Calculated properties

- Ba2CdTe3(100) surface (space group Pnma): r²SCAN+rVV10 surface energy 0.6 J/m²
- Pt11Ge6 (space group C222): DFT-r2SCAN volume 17 Å³ per atom
- As2Te2Se (space group R-3m): r²SCAN+D4 shear modulus 22 GPa, Young's modulus 53 GPa
- Sr2PaN3(10-1) surface (space group C2/m): DFT-r2SCAN ionization energy 2.8 eV
- K2TiO2(O2) (space group C2/c), (111) slab: DFT-r2SCAN surface energy 0.5 J/m²
- LuScZrWRu4 (space group R3m), (11-20) surface: DFT-r2SCAN surface energy 2.2 J/m²
- Na2Ti15N18 (space group P-31m): DFT-r2SCAN shear modulus 108 GPa, Young's modulus 270 GPa
- CoIr2Pt2Al4(001) surface (space group I4/mmm): DFT-r2SCAN work function 5.3 eV
- Cs3BiTe3 (space group P213): the study of doping limits (r²SCAN+rVV10, against HSE06's band edges) n-type doping limit below the conduction-band bottom 0.14 eV
- RaBa12O6(O2)7 (space group I4/mmm): G0W0@r²SCAN calculated band gap by G0W0 3.64 eV
- GaP: DFT-r2SCAN formation energy -0.5 eV per atom; vs measured: formation enthalpy = -100.4 kJ/mol (zincblende, 298.15 K)
- Ca16La7Sb8AsO48 (space group P1): r²SCANh volume 14 Å³ per atom
- HgSbTeF7 (space group P-1): r²SCAN+rVV10 formation energy -2.1 eV per atom
- As4S5 (space group P21/m), (11-2) surface: r²SCAN+rVV10 surface energy 0.2 J/m²
- Sc6Pd16Si7 (space group Fm-3m): DFT-r2SCAN shear modulus 62 GPa, Young's modulus 161 GPa
- NiIr2Ga2Ge2(001) surface (space group P4/mmm), spin-unpolarized: DFT-r2SCAN work function 5.1 eV